Calculated properties

Calculations on the reaction O-H* + O-Sn(iPr)(NMe2)2* → (O)2Sn(iPr)(NMe2)* + HNMe2 (later ligand exchange; following O-H* + Sn(iPr)(NMe2)3 → O-Sn(iPr)(NMe2)2* + HNMe2; the grafted Sn is bonded to one O of the surface) on amorphous SiO2 with a surface OH density of 4.1 nm⁻² (1.45 nm² supercell) with r2SCAN+rVV10 (remark: one patch of a glass that a learned potential made; so low a frequency is only rough) yield a lower bound on the transition state's imaginary frequency of 42 cm-1.